At the N12 level, orthorhombic Co4 Ge2 Si2 Ta3 [Immm, No. 71] shows a DOS within ~0.4 eV of EF of 0.554 states/eV per atom.